HSE06 predicts that a tin atom occupying a phosphorus lattice site in zinc-blende GaP (net magnetization 1 μB (q = 0), 0 μB (q = -1)) (remark: such energies were too low in their lab check) has a vertical emission energy if radiative (electron capture at charge 0) of 1.44 eV, a vertical photoionization energy (electron release from charge -1) of 1.91 eV, a vertical emission energy if radiative (hole capture at charge -1) of 0.35 eV and a vertical photoionization energy (hole release from charge 0) of 0.82 eV.

HISS predicts that a phosphorus atom occupying a silicon lattice site next to a silicon monovacancy in 4H-SiC (at the h site of Si and the k site of Si, spin moment 1 μB in charge state -2 and 0 μB in charge state -3) (remark: such values missed their lab check) has a vertical emission energy if radiative (electron capture at charge -2) of 0.09 eV, a vertical photoionization energy (electron release from charge -3) of 1.03 eV, a vertical emission energy if radiative (hole capture at charge -3) of 2.65 eV and a vertical photoionization energy (hole release from charge -2) of 3.59 eV.

HISS gives an interstitial tungsten atom in monoclinic HfO2 [P21/c] (net magnetization 1 μB (q = +3), 0 μB (q = +2)) (remark: the host also self-traps holes; such values missed their lab check) a vertical emission energy if radiative (hole capture at charge +2) of 2.91 eV and a vertical photoionization energy (hole release from charge +3) of 4.74 eV.

HISS gives a sodium atom occupying an aluminum lattice site in wurtzite AlN (net magnetization 2 μB (q = +2), 3 μB (q = +1)) (remark: the spin is unsure; may be a broken-symmetry spin state; such values missed their lab check) a vertical emission energy if radiative (electron capture at charge +2) of 5.36 eV and a vertical photoionization energy (hole release from charge +2) of 1.26 eV.

HISS predicts that Mg on Si's site next to Si on N's site in beta-Si3N4 [P63/m] (on the N site with 3 Si neighbours at a mean 1.74 Å, net spin 0 μB at charge -1 and 1 μB at charge -2, in a metastable form at charge -1) (remark: such values missed their lab check) has a vertical emission energy if radiative (electron capture at charge -1) of 0.60 eV, a vertical photoionization energy (electron release from charge -2) of 3.44 eV, a vertical emission energy if radiative (hole capture at charge -2) of 3.18 eV and a vertical photoionization energy (hole release from charge -1) of 6.02 eV.

DD-r2SCAN predicts that a nitrogen atom occupying an oxygen lattice site in hexagonal La2O3 [P-3m1] (net magnetization 1 μB (q = 0), 0 μB (q = -1)) (remark: the host also self-traps holes; such values missed their lab check) has a vertical emission energy if radiative (hole capture at charge -1) of 2.01 eV and a vertical photoionization energy (hole release from charge 0) of 3.80 eV.

r²SCAN predicts that a tin atom occupying an indium lattice site next to an oxygen monovacancy in cubic In2O3 (In site with O coordination number 6 and average bond distance 2.19 Å, supercell moment 0 μB for charge +3, 1 μB for charge +2) (remark: one charge is never the lowest (negative U); the pair isn't bound at some charges; the host also self-traps holes; such energies were too low in their lab check) has a vertical emission energy if radiative (hole capture at charge +2) of 0.88 eV.

r²SCAN gives a vanadium atom occupying a boron lattice site in c-BN (net magnetization 0 μB (q = +2), 1 μB (q = +1)) (remark: such energies were too low in their lab check) a vertical emission energy if radiative (electron capture at charge +2) of 4.39 eV and a vertical photoionization energy (hole release from charge +2) of 0.61 eV.

DD-r2SCAN predicts that Hg on Al's site in alpha-Al2O3 [R-3c] (net spin 2 μB at charge +1 and 1 μB at charge 0) (remark: such values missed their lab check) has a vertical emission energy if radiative (electron capture at charge +1) of 6.55 eV, a vertical photoionization energy (electron release from charge 0) of 8.76 eV, a vertical emission energy if radiative (hole capture at charge 0) of 1.39 eV and a vertical photoionization energy (hole release from charge +1) of 3.60 eV.

HSE06 gives a lithium atom occupying a zinc lattice site next to a nitrogen atom occupying an oxygen lattice site in InGaZnO4 [P2/m] (cation-ordered model, O sublattice site surrounded by 2 Ga + 2 Zn at 2.03 Å on average, spin moment 2 μB at charge +2 and 1 μB at charge +1, higher-energy local minimum at charge +1) (remark: one charge is never the lowest (negative U); such energies were too low in their lab check) a vertical emission energy if radiative (electron capture at charge +2) of 0.35 eV and a vertical photoionization energy (hole release from charge +2) of 2.67 eV.

HISS gives a rhodium atom occupying a hafnium lattice site in HfZrO4 [Pc] (net magnetization 1 μB (q = 0), 0 μB (q = -1)) (remark: such values missed their lab check) a vertical emission energy if radiative (electron capture at charge 0) of 3.24 eV and a vertical photoionization energy (electron release from charge -1) of 5.18 eV.

HISS predicts that a boron atom occupying a silicon lattice site next to a phosphorus atom occupying a silicon lattice site in α-quartz SiO2 [P3221] (spin magnetic moments of 1 and 0 μB in charge states +1 and 0, respectively, metastable in charge state 0) (remark: such values missed their lab check) has a vertical emission energy if radiative (electron capture at charge +1) of 5.71 eV and a vertical photoionization energy (hole release from charge +1) of 3.26 eV.

r²SCAN gives a titanium monovacancy in tetragonal SrTiO3 [I4/mcm] (spin magnetic moments of 1 and 0 μB in charge states -1 and -2, respectively, metastable in charge state -1) (remark: one charge is never the lowest (negative U); one charge would lose its carrier to a band; depends on the cell's size; may include a distortion of the host itself; such energies were too low in their lab check) a vertical emission energy if radiative (electron capture at charge -1) of 1.08 eV and a vertical photoionization energy (hole release from charge -1) of 1.22 eV.

DD-r2SCAN gives a silver atom occupying a zirconium lattice site in monoclinic ZrO2 (net magnetization 1 μB (q = 0), 0 μB (q = -1)) (remark: one charge is never the lowest (negative U); the same atoms are lower as another defect; the host also self-traps holes; such values missed their lab check) a vertical emission energy if radiative (hole capture at charge -1) of 0.19 eV and a vertical photoionization energy (hole release from charge 0) of 2.99 eV.

HISS predicts that a sulfur substitutional next to a zinc substitutional in diamond cubic Si (net magnetization 1 μB (q = +1), 0 μB (q = 0)) (remark: such values missed their lab check) has a vertical emission energy if radiative (electron capture at charge +1) of 1.07 eV and a vertical photoionization energy (hole release from charge +1) of 0.34 eV.

DD-r2SCAN predicts that Fe on Ga's site next to interstitial N in wurtzite GaN [P63mc] (net spin 3 μB at charge +1 and 4 μB at charge 0, in a metastable form at charge +1) (remark: may be a broken-symmetry spin state; such values missed their lab check) has a vertical emission energy if radiative (electron capture at charge +1) of 1.14 eV, a vertical photoionization energy (electron release from charge 0) of 2.51 eV, a vertical emission energy if radiative (hole capture at charge 0) of 1.18 eV and a vertical photoionization energy (hole release from charge +1) of 2.55 eV.

DD-r2SCAN predicts that a germanium monovacancy in rutile GeO2 [P42/mnm] (net magnetization 1 μB (q = -3), 0 μB (q = -4)) (remark: such values missed their lab check) has a vertical emission energy if radiative (electron capture at charge -3) of 0.61 eV, a vertical photoionization energy (electron release from charge -4) of 3.57 eV, a vertical emission energy if radiative (hole capture at charge -4) of 1.43 eV and a vertical photoionization energy (hole release from charge -3) of 4.39 eV.

DD-r2SCAN gives an aluminum atom occupying a scandium lattice site in bixbyite Sc2O3 (6-fold O-coordinated Sc site, mean distance 2.12 Å, total magnetic moment 1 μB for q = +1 and 0 μB for q = 0, metastable configuration for q = +1) (remark: such values missed their lab check) a vertical emission energy if radiative (electron capture at charge +1) of 4.27 eV and a vertical photoionization energy (hole release from charge +1) of 2.44 eV.

HISS gives Ru on Zn's site in wurtzite ZnO [P63mc] (net spin 0 μB at charge +2 and 1 μB at charge +1, in a metastable form at charge +1) (remark: a lower electronic state was found; such values missed their lab check) a vertical emission energy if radiative (electron capture at charge +2) of 0.08 eV, a vertical photoionization energy (electron release from charge +1) of 2.67 eV, a vertical emission energy if radiative (hole capture at charge +1) of 0.79 eV and a vertical photoionization energy (hole release from charge +2) of 3.38 eV.

HSE06 gives C on O's site in MgO [Fm-3m] (net spin 1 μB at charge +3 and 2 μB at charge +2, in a metastable form at charge +2) (remark: it has rearranged away from the named sites; one charge is never the lowest (negative U); a lower electronic state was found; such energies were too low in their lab check) a vertical emission energy if radiative (electron capture at charge +3) of 0.97 eV, a vertical photoionization energy (electron release from charge +2) of 4.06 eV, a vertical emission energy if radiative (hole capture at charge +2) of 2.48 eV and a vertical photoionization energy (hole release from charge +3) of 5.57 eV.

HISS predicts that Mn on Si's site in Si2N2O [Cmc21] (net spin 3 μB at charge 0 and 4 μB at charge -1) (remark: such values missed their lab check) has a vertical emission energy if radiative (electron capture at charge 0) of 4.10 eV, a vertical photoionization energy (electron release from charge -1) of 6.15 eV, a vertical emission energy if radiative (hole capture at charge -1) of 1.28 eV and a vertical photoionization energy (hole release from charge 0) of 3.33 eV.

HISS gives Co on Ti's site in anatase TiO2 [I41/amd] (net spin 4 μB at charge -1 and 3 μB at charge -2) (remark: such values missed their lab check) a vertical emission energy if radiative (electron capture at charge -1) of 0.82 eV and a vertical photoionization energy (electron release from charge -2) of 2.82 eV.

DD-r2SCAN gives a copper atom occupying a cadmium lattice site in zinc-blende CdTe (net magnetization 1 μB (q = 0), 0 μB (q = -1)) (remark: such values missed their lab check) a vertical emission energy if radiative (electron capture at charge 0) of 1.27 eV, a vertical photoionization energy (electron release from charge -1) of 1.51 eV, a vertical emission energy if radiative (hole capture at charge -1) of 0.29 eV and a vertical photoionization energy (hole release from charge 0) of 0.53 eV.

HISS gives Na on C's site in C [Fd-3m] (net spin 3 μB at charge 0 and 2 μB at charge -1) (remark: the spin is unsure; such values missed their lab check) a vertical emission energy if radiative (electron capture at charge 0) of 2.15 eV, a vertical photoionization energy (electron release from charge -1) of 2.49 eV, a vertical emission energy if radiative (hole capture at charge -1) of 3.53 eV and a vertical photoionization energy (hole release from charge 0) of 3.87 eV.

HISS predicts that a cobalt atom occupying an yttrium lattice site in C-type Y2O3 (6-fold O-coordinated Y site, mean distance 2.28 Å, total magnetic moment 3 μB for q = -1 and 2 μB for q = -2, metastable configuration for q = -1) (remark: the host also self-traps holes; such values missed their lab check) has a vertical emission energy if radiative (hole capture at charge -2) of 4.16 eV.

DD-r2SCAN gives a gallium monovacancy next to an interstitial hydrogen atom in monoclinic Ga2O3 (4-fold O-coordinated Ga site, mean distance 1.84 Å, total magnetic moment 2 μB for q = 0 and 1 μB for q = -1, metastable configuration for q = 0) (remark: one charge is never the lowest (negative U); the spin is unsure; the host also self-traps holes; such values missed their lab check) a vertical emission energy if radiative (hole capture at charge -1) of 0.54 eV and a vertical photoionization energy (hole release from charge 0) of 3.36 eV.

HISS predicts that a gallium-on-arsenic antisite next to an arsenic monovacancy in zinc-blende GaAs [F-43m] (spin magnetic moments of 1 and 0 μB in charge states -2 and -3, respectively, metastable in charge state -2) (remark: one charge is never the lowest (negative U); the same atoms are lower as another defect; such values missed their lab check) has a vertical emission energy if radiative (electron capture at charge -2) of 0.33 eV, a vertical photoionization energy (electron release from charge -3) of 0.82 eV, a vertical emission energy if radiative (hole capture at charge -3) of 0.89 eV and a vertical photoionization energy (hole release from charge -2) of 1.39 eV.

HSE06 predicts that a germanium monovacancy next to an interstitial hydrogen atom in zinc-blende SiGe (alloy with ordered site occupancy, spin-only moment 1 μ_B at charge state 0, 0 μ_B at charge state -1) (remark: the same atoms are lower as another defect; the spin is unsure; such energies were too low in their lab check) has a vertical emission energy if radiative (electron capture at charge 0) of 0.29 eV and a vertical photoionization energy (hole release from charge 0) of 0.80 eV.

HISS predicts that S on Zn's site in zinc-blende ZnS [F-43m] (net spin 1 μB at charge +1 and 0 μB at charge 0) (remark: such values missed their lab check) has a vertical emission energy if radiative (electron capture at charge +1) of 2.37 eV, a vertical photoionization energy (electron release from charge 0) of 3.65 eV, a vertical emission energy if radiative (hole capture at charge 0) of 0.27 eV and a vertical photoionization energy (hole release from charge +1) of 1.55 eV.